DFT results

Formula, Case, Theory, Remark, Result, lab value
alpha-GaN, +4.5% shear strain between [11-20] and [1-100], DFT-r2SCAN, -, calculated minimum vertical band gap 2.203 eV, unstrained GaN (P63mc): band gap = 3.4 eV (bulk)
B2 NiAl, +6.75% shear strain between [001] and [110], EAM (force field), without LO-TO splitting, highest Γ-point phonon frequency 366 cm⁻¹, -